[r²SCAN] HfRuRhGe (hafnium ruthenium rhodium germanide) [I-4m2]: unsigned quadrupole coupling constant (QCC) of Ru = 36.9 MHz, max. NQR freq. (Ru) = 11.1 MHz, Vzz(Rh) = 2.50 ×10²¹ V/m², η of the EFG at Rh = 0.00, Vzz(Ge) = 0.91 ×10²¹ V/m², η of the EFG at Ge = 0.00
[r²SCAN+rVV10] AuBa₇O₂Sb₂ [I4/mmm]: Sb 5p PDOS per atom integrated over occupied states = 4.8, Sb 5p-band center vs. EF (occupied states) = -2.05 eV, O 2p PDOS per atom integrated over occupied states = 5.3, O 2p-band center vs. EF (occupied states) = -4.03 eV
[r²SCAN] Ti-Rh-Pt compound TiRhPt [P6₃/mmc]: ħω_p (intraband, unscreened) = 3.59 eV, smallest principal value of unscreened ħω_p = 3.18 eV, lowest bulk plasmon energy = 9.22 eV, solar absorptance αs (opaque) = 42 %, luminous transmittance T_lum for a 10 nm thin film = 12 %, hyperbolic bandwidth = 0.00 eV
[r²SCAN] AgIrAsO6 [P-31c]: shear modulus G = 33.8 GPa, Young's modulus E = 91.0 GPa, Poisson's ratio ν = 0.35, mass per unit volume = 7.39 g/cm^3, B = 72.2 GPa, universal anisotropy index A^U = 5.5
[r²SCAN shifted to the HSE06 gap] Cs₂K₄Be₂O₅ (cesium potassium beryllium oxide) [C2/m]: direct optical absorption onset E_onset at 1 μm⁻¹ = 4.61 eV, calculated energy difference ΔE (absorption onset minus band gap) = 0.46 eV, direct optical absorption onset E_onset at 10 μm⁻¹ = 5.30 eV, α_direct at λ = 589 nm = 0.00 per μm, maximum theoretical PV efficiency for a 0.5-micrometer-thick absorber (direct absorption only) = 0.0 %
[r²SCAN] Mo-Fe-Ni compound Mo₂Fe₃Ni [P6₃/mmc]: ħω_p (intraband, unscreened) = 2.68 eV, smallest principal value of unscreened ħω_p = 2.14 eV, lowest bulk plasmon energy = 9.91 eV, localised surface plasmon Q factor (−ε1/ε2) for 633 nm light = 0.08, solar absorptance αs (opaque) = 33 %, luminous transmittance T_lum for a 10 nm thin film = 13 %
[r²SCAN] La₂HfO₅ (lanthanum hafnium oxide) [Pnma]: effective mass of holes in the c direction = 2.3 m_e, effective mass of holes in the a direction = 6.9 m_e, hole effective mass along [010] = 11 m_e
[r²SCAN+rVV10] Br₆CdGeTl₂ [R3]: average atomic basin volume of thallium from Bader analysis = 33.6 Å³, average atomic basin volume of cadmium from Bader analysis = 16.8 Å³, average atomic basin volume of germanium from Bader analysis = 16.9 Å³, average atomic basin volume of bromine from Bader analysis = 35.3 Å³
[r²SCAN+rVV10] Br₆SeSr₄ [P4₂/nmc]: NN Sr–Se separation = 2.96 angstrom, NN Sr–Br separation = 3.05 angstrom
[r²SCAN with spin–orbit coupling] CoPt4 [R-3m]: anisotropy constant K = 5.12 MJ/m³, magnetic anisotropy ΔE = 2.3 meV per magnetic atom
[r²SCAN] Y-Pd-Zn compound YPd₂Zn₂ [P2₁/m]: elastic tensor component C11 = 169 GPa, elastic tensor component C12 = 76.0 GPa, elastic tensor component C13 = 82.5 GPa, elastic tensor component C22 = 167 GPa, elastic tensor component C23 = 66.3 GPa, elastic tensor component C33 = 99.3 GPa
[HSE06] ClF₄LiPu [C2/m]: calculated band-gap energy = 2.9 eV
[HSE06] Na₃NiH₅ (sodium nickel hydride) [Cmcm]: calculated minimum direct band gap = 2.10 eV, calculated band gap with SOC = 1.62 eV
[r²SCAN+rVV10] C₅H₄O₃N₂ [Cmc2₁]: pressure coefficient of the band gap dE_g/dP = -11.0 meV/GPa, calculated volume deformation potential of the band gap aV = 0.22 eV, calculated volume deformation potential of the minimum direct band gap = 0.70 eV, B = 20.4 GPa
[r²SCAN+U] LiTl₂CrF₆ (lithium thallium chromium fluoride) [Fm-3m]: ΔE_hull = 0.0 meV/atom, mass per unit volume = 6.97 g/cm^3, ΔEf with SOC = -2.635 eV/atom
[r²SCAN] PtSi2 [Pnnm]: imaginary part of the dielectric constant due to interband transitions at 3 eV = 20, imaginary part of the dielectric constant due to interband transitions at 5 eV = 13
[r²SCAN] ThH2S [Pmmn]: smallest hydrogen–hydrogen separation d_min = 2.23 angstrom, NN Th–H separation = 2.31 angstrom, NN H–S separation = 2.84 angstrom
[r²SCAN] Rh-Pd-Cu compound RhPd₃Cu₁₂ [P4/mmm]: Rh 4d PDOS per atom integrated over occupied states = 8.7, Rh 4d-band center vs. EF (occupied states) = -2.09 eV, Pd 4d PDOS per atom integrated over occupied states = 9.5, Pd 4d-band center vs. EF (occupied states) = -2.98 eV, Cu 3d PDOS per atom integrated over occupied states = 9.8, Cu 3d-band center vs. EF (occupied states) = -2.53 eV
[r²SCAN] La-Ag-Zn-Ga compound La₂Ag₃Zn₄Ga [P-4m2]: La 5d partial density of states at the Fermi level per eV per La atom = 1.48, La 4f partial density of states at the Fermi level per eV per La atom = 0.13, Ag 4d partial density of states at the Fermi level per eV per Ag atom = 0.059, Zn 3d partial density of states at the Fermi level per eV per Zn atom = 0.010, Ga 4s partial density of states at the Fermi level per eV per Ga atom = 0.038, Ga 4p partial density of states at the Fermi level per eV per Ga atom = 0.60
[r²SCAN shifted to the HSE06 gap] La₂ScInO₆ (lanthanum scandium indium oxide) [P2₁/c]: n(0) = 2.03, ion-clamped dielectric constant = 4.11, refractive index at 589 nm = 2.06, Δn (long-wavelength limit) = 0.033, 589 nm birefringence = 0.035, Abbe number = 41
[r²SCAN] Cl₃Gd₄NS₃ [P6₃mc]: Vzz(N) = 1.11 ×10²¹ V/m², η of the EFG at N = 0.02, unsigned quadrupole coupling constant (QCC) of N = 0.549 MHz, max. NQR freq. (N) = 0.414 MHz, Vzz(S) = 1.83 ×10²¹ V/m², η of the EFG at S = 0.97
[r²SCAN] MgIrIn [P42/mmc]: imaginary part of the dielectric constant due to interband transitions at 3 eV = 4.7, imaginary part of the dielectric constant due to interband transitions at 5 eV = 7.2
[r²SCAN] Ti-Co-Ga compound Ti₆Co₇Ga₁₆ [I4/mmm]: formation enthalpy = -0.3 eV/atom
[r²SCAN] Ba2Ti3Ru4O18 [P21/c]: Ba 5p PDOS per atom integrated over occupied states = 5.9, occupied Ba 5p band centre relative to the VBM = -10.96 eV, Ti 3d PDOS per atom integrated over occupied states = 1.9, occupied Ti 3d band centre relative to the VBM = -3.92 eV, Ru 4d PDOS per atom integrated over occupied states = 5.6, occupied Ru 4d band centre relative to the VBM = -4.33 eV